MnO3Y [#185]; GGA-PBEsol; theoretical density: 5.28 g/cm3; E_hull (compound itself excluded from the hull): 1 meV atom⁻¹ [lab value: density = 5.14 g/cm³ (hexagonal, single crystal)]
H8Li3N4Na [#82]; r2SCAN+rVV10; theoretical density: 1.28 g/cm3; E_hull (compound itself excluded from the hull): 3 meV atom⁻¹; E_coh: 3.29 eV atom⁻¹
Cd3Mg2S4Te [#8]; r²SCAN; theoretical density: 4.12 g/cm3; E_hull (compound itself excluded from the hull): 40 meV atom⁻¹; E_coh: 3.14 eV atom⁻¹
Ho3O4Cl [Cmcm]; r2SCAN+rVV10; theoretical density: 7.52 g/cm3; E_hull (compound itself excluded from the hull): 19 meV atom⁻¹
F2Sr2Te [#139]; r²SCAN; theoretical density: 4.96 g/cm3; E_hull (compound itself excluded from the hull): 16 meV atom⁻¹; E_coh: 4.86 eV atom⁻¹
CaCo2GeN [Cmcm]; r²SCAN; theoretical density: 6.01 g/cm3; E_hull (compound itself excluded from the hull): -1 meV atom⁻¹; E_coh: 4.55 eV atom⁻¹; D(EF): 0.32 per eV per atom
cubic LaO3Ti [#221]; r²SCAN; theoretical density: 6.41 g/cm3; E_hull (compound itself excluded from the hull): 42 meV atom⁻¹; E_coh: 6.91 eV atom⁻¹; D(EF): 0.41 per eV per atom
SrTe2 [Pa-3]; r2SCAN+U+rVV10; theoretical density: 4.70 g/cm3; E_hull (compound itself excluded from the hull): 121 meV atom⁻¹
GaNiTb [#62]; r²SCAN; theoretical density: 8.95 g/cm3; E_hull (compound itself excluded from the hull): -31 meV atom⁻¹; D(EF): 0.59 per eV per atom
Bi3IrO7 [#63]; r²SCAN; theoretical density: 10.03 g/cm3; E_hull (compound itself excluded from the hull): 32 meV atom⁻¹; E_coh: 4.22 eV atom⁻¹; D(EF): 0.26 per eV per atom
S6Sb3Y [#11]; r²SCAN; theoretical density: 4.33 g/cm3; E_hull (compound itself excluded from the hull): 52 meV atom⁻¹; E_coh: 3.73 eV atom⁻¹
Ba2F6Zn [#139]; r²SCAN; theoretical density: 5.56 g/cm3; E_hull (compound itself excluded from the hull): 4 meV atom⁻¹; E_coh: 4.87 eV atom⁻¹
IrIn5 [I4/mcm]; r2SCAN+rVV10; theoretical density: 9.53 g/cm3; E_hull (compound itself excluded from the hull): 16 meV atom⁻¹; E_coh: 3.65 eV atom⁻¹; D(EF): 0.41 per eV per atom
Al6Ge5 [#167]; r2SCAN+rVV10; theoretical density: 3.97 g/cm3; E_hull (compound itself excluded from the hull): 47 meV atom⁻¹; E_coh: 3.84 eV atom⁻¹
Na3LaO3 [Pm-3m]; r²SCAN; theoretical density: 3.69 g/cm3; E_hull (compound itself excluded from the hull): 25 meV atom⁻¹; E_coh: 4.45 eV atom⁻¹
delafossite AgInO2 [#166]; r2SCAN+rVV10; theoretical density: 7.26 g/cm3; E_hull (compound itself excluded from the hull): -22 meV atom⁻¹; E_coh: 4.15 eV atom⁻¹
Bi4Sc5Se [#166]; r²SCAN; theoretical density: 7.36 g/cm3; E_hull (compound itself excluded from the hull): 35 meV atom⁻¹; E_coh: 4.19 eV atom⁻¹; D(EF): 0.28 per eV per atom
GaO3Si [#162]; r²SCAN; theoretical density: 4.22 g/cm3; E_hull (compound itself excluded from the hull): 234 meV atom⁻¹; E_coh: 5.49 eV atom⁻¹
Magnéli phase O7V4; r2SCAN+U+rVV10; theoretical density: 4.73 g/cm3; E_hull (compound itself excluded from the hull): -1 meV atom⁻¹
B2Ir2Sc [#139]; r²SCAN; theoretical density: 12.17 g/cm3; E_hull (compound itself excluded from the hull): 46 meV atom⁻¹; E_coh: 6.88 eV atom⁻¹; D(EF): 0.34 per eV per atom
F6Mn4O [#137]; r2SCAN+U; theoretical density: 4.39 g/cm3; E_hull (compound itself excluded from the hull): 4 meV atom⁻¹
Ba2OTe [#129]; r²SCAN; theoretical density: 5.37 g/cm3; E_hull (compound itself excluded from the hull): -46 meV atom⁻¹; E_coh: 4.78 eV atom⁻¹
LiRb2Sb [#63]; r2SCAN+rVV10; theoretical density: 3.22 g/cm3; E_hull (compound itself excluded from the hull): 1 meV atom⁻¹; E_coh: 2.12 eV atom⁻¹
wolframite NiO4W; r2SCAN+U+rVV10; theoretical density: 7.99 g/cm3; E_hull (compound itself excluded from the hull): -73 meV atom⁻¹